First-principles data

cubic Al (Fm-3m), I_{i} diffusion, I on an Al site with the Al atom pushed out at rest, highest saddle for 3D diffusion, I coordinated by 6 Al, host Al displaced from lattice sites / r2SCAN meta-GGA / I Bader charge: -1.59 e / Bader atomic volume of iodine: 28.5 Å³